Q: What does DFT-r2SCAN give for SrGe₃Si₄ (space group P3̄m1, no. 164)?
A: The formation enthalpy is -0.17 eV atom⁻¹.